DFT results

Q: What does r²SCAN give for orthorhombic Sc$_{6}$CuAu$_{5}$ (Cmmm, no. 65) (remark: metallic, and in good metals electrons carry most of the heat)?
A: The K/μ is 2.76, the longitudinal sound velocity is 4.13 km s⁻¹, the shear sound velocity is 2.04 km s⁻¹, the mean sound velocity v$_{m}$ is 2.29 km s⁻¹, the θ$_{D}$ is 256 K and the minimum lattice thermal conductivity κ$_{min}$ is 0.64 W/(m K).

Task: estimate the r²SCAN+rVV10 result for monoclinic Ge$_{2}$AsTe$_{4}$ (C2/m, no. 12) (remark: metallic, and in good metals electrons carry most of the heat).
Answer: K/μ 2.18, longitudinal sound velocity 3.39 km s⁻¹, shear sound velocity 1.81 km s⁻¹, mean sound velocity v$_{m}$ 2.02 km s⁻¹, θ$_{D}$ 198 K and minimum lattice thermal conductivity κ$_{min}$ 0.42 W/(m K)

Q: What does r²SCAN give for monoclinic La$_{2}$O$_{2}$(SO$_{4}$) (C2/c, no. 15)?
A: The K/μ is 2.69, the longitudinal sound velocity is 5.53 km s⁻¹, the shear sound velocity is 2.76 km s⁻¹, the mean sound velocity v$_{m}$ is 3.09 km s⁻¹, the θ$_{D}$ is 384 K and the minimum lattice thermal conductivity κ$_{min}$ is 1.1 W/(m K).
Experiment gives it a Debye temperature of 360 K (powder, calorimetric, common value for Y, La and Eu compounds, +/-50 K, heat-pulse calorimetry).

Task: estimate the r²SCAN result for trigonal AlGeO$_{3}$ (P$\bar{3}$1m, no. 162).
Answer: K/μ 1.89, longitudinal sound velocity 7.69 km s⁻¹, shear sound velocity 4.28 km s⁻¹, mean sound velocity v$_{m}$ 4.77 km s⁻¹, θ$_{D}$ 626 K and minimum lattice thermal conductivity κ$_{min}$ 1.8 W/(m K)

Task: estimate the r²SCAN result for trigonal Pd$_{4}$PtCu$_{7}$ (P$\bar{3}$m1, no. 164) (remark: metallic, and in good metals electrons carry most of the heat).
Answer: K/μ 2.73, longitudinal sound velocity 4.87 km s⁻¹, shear sound velocity 2.42 km s⁻¹, mean sound velocity v$_{m}$ 2.71 km s⁻¹, θ$_{D}$ 342 K and minimum lattice thermal conductivity κ$_{min}$ 0.97 W/(m K)

Q: What does r²SCAN+rVV10 give for tetragonal Sr$_{2}$ZnBi$_{5}$ (I4mm, no. 107) (remark: metallic, and in good metals electrons carry most of the heat)?
A: The K/μ is 2.18, the longitudinal sound velocity is 2.22 km s⁻¹, the shear sound velocity is 1.19 km s⁻¹, the mean sound velocity v$_{m}$ is 1.33 km s⁻¹, the θ$_{D}$ is 126 K and the minimum lattice thermal conductivity κ$_{min}$ is 0.26 W/(m K).

Task: estimate the r²SCAN result for hexagonal Y$_{3}$NiGa$_{2}$Al$_{3}$ (P$\bar{6}$2m, no. 189) (remark: metallic, and in good metals electrons carry most of the heat).
Answer: K/μ 1.29, longitudinal sound velocity 6.00 km s⁻¹, shear sound velocity 3.70 km s⁻¹, mean sound velocity v$_{m}$ 4.08 km s⁻¹, θ$_{D}$ 452 K and minimum lattice thermal conductivity κ$_{min}$ 1.0 W/(m K)

Q: What does r²SCAN give for tetragonal V$_{2}$CrFe (P4/mmm, no. 123) (remark: metallic, and in good metals electrons carry most of the heat)?
A: The K/μ is 1.27, the longitudinal sound velocity is 6.05 km s⁻¹, the shear sound velocity is 3.75 km s⁻¹, the mean sound velocity v$_{m}$ is 4.14 km s⁻¹, the θ$_{D}$ is 528 K and the minimum lattice thermal conductivity κ$_{min}$ is 1.4 W/(m K).

Q: What does r²SCAN give for TaNbMnB4 (Imm2) (remark: metallic, and in good metals electrons carry most of the heat)?
A: The K/μ is 1.30, the longitudinal sound velocity is 7.69 km s⁻¹, the shear sound velocity is 4.73 km s⁻¹, the mean sound velocity v$_{m}$ is 5.22 km s⁻¹, the θ$_{D}$ is 729 K and the minimum lattice thermal conductivity κ$_{min}$ is 2.1 W/(m K).

Task: estimate the r²SCAN result for Cs3La(N3)6 (P-1).
Answer: K/μ 2.84, longitudinal sound velocity 3.14 km s⁻¹, shear sound velocity 1.54 km s⁻¹, mean sound velocity v$_{m}$ 1.73 km s⁻¹, θ$_{D}$ 196 K and minimum lattice thermal conductivity κ$_{min}$ 0.50 W/(m K)

Task: estimate the r²SCAN result for cubic Sc$_{4}$As$_{3}$ (I$\bar{4}$3d, no. 220) (remark: metallic, and in good metals electrons carry most of the heat).
Answer: K/μ 1.89, longitudinal sound velocity 5.63 km s⁻¹, shear sound velocity 3.13 km s⁻¹, mean sound velocity v$_{m}$ 3.49 km s⁻¹, θ$_{D}$ 386 K and minimum lattice thermal conductivity κ$_{min}$ 0.91 W/(m K)

Task: estimate the r²SCAN result for TiTa2Nb6 (C2/m) (remark: metallic, and in good metals electrons carry most of the heat).
Answer: K/μ 4.42, longitudinal sound velocity 4.75 km s⁻¹, shear sound velocity 1.98 km s⁻¹, mean sound velocity v$_{m}$ 2.24 km s⁻¹, θ$_{D}$ 255 K and minimum lattice thermal conductivity κ$_{min}$ 0.71 W/(m K)

Task: estimate the r²SCAN result for orthorhombic SrCa$_{2}$WN$_{4}$ (Pmn2$_{1}$, no. 31).
Answer: K/μ 3.00, longitudinal sound velocity 5.02 km s⁻¹, shear sound velocity 2.41 km s⁻¹, mean sound velocity v$_{m}$ 2.71 km s⁻¹, θ$_{D}$ 311 K and minimum lattice thermal conductivity κ$_{min}$ 0.81 W/(m K)

Task: estimate the r²SCAN result for orthorhombic Ti$_{8}$MnGe$_{2}$ (Immm, no. 71) (remark: metallic, and in good metals electrons carry most of the heat).
Answer: K/μ 1.91, longitudinal sound velocity 6.14 km s⁻¹, shear sound velocity 3.41 km s⁻¹, mean sound velocity v$_{m}$ 3.80 km s⁻¹, θ$_{D}$ 449 K and minimum lattice thermal conductivity κ$_{min}$ 1.1 W/(m K)

Q: What does r²SCAN give for tetragonal Ca$_{2}$NiAgN (P4/mmm, no. 123) (remark: metallic, and in good metals electrons carry most of the heat)?
A: The K/μ is 1.85, the longitudinal sound velocity is 5.27 km s⁻¹, the shear sound velocity is 2.95 km s⁻¹, the mean sound velocity v$_{m}$ is 3.29 km s⁻¹, the θ$_{D}$ is 372 K and the minimum lattice thermal conductivity κ$_{min}$ is 0.90 W/(m K).

Q: What does r²SCAN+rVV10 give for triclinic C$_{12}$H$_{12}$BiI$_{3}$N$_{2}$ (P$\bar{1}$, no. 2)?
A: The K/μ is 2.13, the longitudinal sound velocity is 2.59 km s⁻¹, the shear sound velocity is 1.39 km s⁻¹, the mean sound velocity v$_{m}$ is 1.55 km s⁻¹, the θ$_{D}$ is 190 K and the minimum lattice thermal conductivity κ$_{min}$ is 0.51 W/(m K).

Q: What does r²SCAN give for tetragonal SrMgZn$_{2}$O$_{4}$ (I$\bar{4}$2m, no. 121)?
A: The K/μ is 2.65, the longitudinal sound velocity is 5.57 km s⁻¹, the shear sound velocity is 2.79 km s⁻¹, the mean sound velocity v$_{m}$ is 3.13 km s⁻¹, the θ$_{D}$ is 400 K and the minimum lattice thermal conductivity κ$_{min}$ is 1.1 W/(m K).

Q: What does r²SCAN give for TiNiZn3 (Pm-3m) (remark: metallic, and in good metals electrons carry most of the heat)?
A: The K/μ is 1.97, the longitudinal sound velocity is 5.54 km s⁻¹, the shear sound velocity is 3.05 km s⁻¹, the mean sound velocity v$_{m}$ is 3.39 km s⁻¹, the θ$_{D}$ is 423 K and the minimum lattice thermal conductivity κ$_{min}$ is 1.1 W/(m K).

Q: What does r²SCAN give for hexagonal Y$_{3}$CuSiSe$_{7}$ (P6$_{3}$, no. 173)?
A: The K/μ is 2.05, the longitudinal sound velocity is 4.25 km s⁻¹, the shear sound velocity is 2.31 km s⁻¹, the mean sound velocity v$_{m}$ is 2.58 km s⁻¹, the θ$_{D}$ is 269 K and the minimum lattice thermal conductivity κ$_{min}$ is 0.61 W/(m K).

Task: estimate the r²SCAN result for monoclinic Mg$_{3}$Pd$_{4}$Al$_{7}$ (C2/m, no. 12) (remark: metallic, and in good metals electrons carry most of the heat).
Answer: K/μ 4.07, longitudinal sound velocity 5.26 km s⁻¹, shear sound velocity 2.26 km s⁻¹, mean sound velocity v$_{m}$ 2.56 km s⁻¹, θ$_{D}$ 296 K and minimum lattice thermal conductivity κ$_{min}$ 0.82 W/(m K)

Q: What does r²SCAN+U give for tetragonal Ba$_{2}$LaFe$_{3}$O$_{8}$ (P4/mmm, no. 123)?
A: The K/μ is 1.95, the longitudinal sound velocity is 6.15 km s⁻¹, the shear sound velocity is 3.40 km s⁻¹, the mean sound velocity v$_{m}$ is 3.78 km s⁻¹, the θ$_{D}$ is 473 K and the minimum lattice thermal conductivity κ$_{min}$ is 1.3 W/(m K).

Task: estimate the r²SCAN result for Y6NiSe3S2 (C2/m) (remark: metallic, and in good metals electrons carry most of the heat).
Answer: K/μ 1.53, longitudinal sound velocity 5.07 km s⁻¹, shear sound velocity 3.00 km s⁻¹, mean sound velocity v$_{m}$ 3.32 km s⁻¹, θ$_{D}$ 347 K and minimum lattice thermal conductivity κ$_{min}$ 0.76 W/(m K)

Task: estimate the r²SCAN+rVV10 result for trigonal La$_{3}$N$_{2}$ (P$\bar{3}$m1, no. 164) (remark: metallic, and in good metals electrons carry most of the heat).
Answer: K/μ 3.53, longitudinal sound velocity 3.65 km s⁻¹, shear sound velocity 1.66 km s⁻¹, mean sound velocity v$_{m}$ 1.87 km s⁻¹, θ$_{D}$ 196 K and minimum lattice thermal conductivity κ$_{min}$ 0.48 W/(m K)

Task: estimate the r²SCAN result for rhombohedral Sr$_{6}$YSc(BO$_{3}$)$_{6}$ (R$\bar{3}$, no. 148).
Answer: K/μ 1.70, longitudinal sound velocity 5.78 km s⁻¹, shear sound velocity 3.32 km s⁻¹, mean sound velocity v$_{m}$ 3.68 km s⁻¹, θ$_{D}$ 472 K and minimum lattice thermal conductivity κ$_{min}$ 1.3 W/(m K)

Q: What does r²SCAN give for Ti4Co8Ga3Ge (R-3m) (remark: metallic, and in good metals electrons carry most of the heat)?
A: The K/μ is 1.85, the longitudinal sound velocity is 6.26 km s⁻¹, the shear sound velocity is 3.50 km s⁻¹, the mean sound velocity v$_{m}$ is 3.90 km s⁻¹, the θ$_{D}$ is 504 K and the minimum lattice thermal conductivity κ$_{min}$ is 1.4 W/(m K).

Q: What does r²SCAN give for monoclinic ordered CaGe$_{0.5}$Si$_{0.5}$ (P2$_{1}$/m, no. 11) (remark: metallic, and in good metals electrons carry most of the heat)?
A: The K/μ is 1.36, the longitudinal sound velocity is 5.88 km s⁻¹, the shear sound velocity is 3.58 km s⁻¹, the mean sound velocity v$_{m}$ is 3.96 km s⁻¹, the θ$_{D}$ is 407 K and the minimum lattice thermal conductivity κ$_{min}$ is 0.87 W/(m K).

Q: What does r²SCAN give for tetragonal Sr$_{4}$Hf$_{3}$O$_{10}$ (I4/mmm, no. 139)?
A: The K/μ is 1.68, the longitudinal sound velocity is 6.24 km s⁻¹, the shear sound velocity is 3.60 km s⁻¹, the mean sound velocity v$_{m}$ is 3.99 km s⁻¹, the θ$_{D}$ is 488 K and the minimum lattice thermal conductivity κ$_{min}$ is 1.3 W/(m K).

Task: estimate the r²SCAN result for Ti5NbC6 (C2/m) (remark: metallic, and in good metals electrons carry most of the heat).
Answer: K/μ 1.34, longitudinal sound velocity 10.0 km s⁻¹, shear sound velocity 6.13 km s⁻¹, mean sound velocity v$_{m}$ 6.77 km s⁻¹, θ$_{D}$ 926 K and minimum lattice thermal conductivity κ$_{min}$ 2.6 W/(m K)

Task: estimate the r²SCAN result for monoclinic Ca$_{2}$PdGa$_{2}$ (C2/m, no. 12) (remark: metallic, and in good metals electrons carry most of the heat).
Answer: K/μ 2.48, longitudinal sound velocity 4.22 km s⁻¹, shear sound velocity 2.16 km s⁻¹, mean sound velocity v$_{m}$ 2.42 km s⁻¹, θ$_{D}$ 255 K and minimum lattice thermal conductivity κ$_{min}$ 0.59 W/(m K)

Q: What does r²SCAN give for orthorhombic MnFe (Pmmn, no. 59) (remark: metallic, and in good metals electrons carry most of the heat)?
A: The K/μ is 1.47, the longitudinal sound velocity is 5.59 km s⁻¹, the shear sound velocity is 3.34 km s⁻¹, the mean sound velocity v$_{m}$ is 3.69 km s⁻¹, the θ$_{D}$ is 473 K and the minimum lattice thermal conductivity κ$_{min}$ is 1.3 W/(m K).

Task: estimate the r²SCAN result for monoclinic Pd$_{3}$Zn$_{7}$ (C2/m, no. 12) (remark: metallic, and in good metals electrons carry most of the heat).
Answer: K/μ 3.58, longitudinal sound velocity 4.45 km s⁻¹, shear sound velocity 2.01 km s⁻¹, mean sound velocity v$_{m}$ 2.27 km s⁻¹, θ$_{D}$ 280 K and minimum lattice thermal conductivity κ$_{min}$ 0.81 W/(m K)

Q: What does r²SCAN give for hexagonal Nd$_{3}$CuGeS$_{7}$ (P6$_{3}$, no. 173)?
A: The K/μ is 1.92, the longitudinal sound velocity is 4.85 km s⁻¹, the shear sound velocity is 2.69 km s⁻¹, the mean sound velocity v$_{m}$ is 2.99 km s⁻¹, the θ$_{D}$ is 318 K and the minimum lattice thermal conductivity κ$_{min}$ is 0.73 W/(m K).